Task: estimate the DFT (r2SCAN) result for Mg16B144PN15 (space group R3m).
Answer: D_calc 2.59 g/cc, decomposition energy (negative if stable) 11 meV atom⁻¹ and atomisation energy per atom 6.06 eV atom⁻¹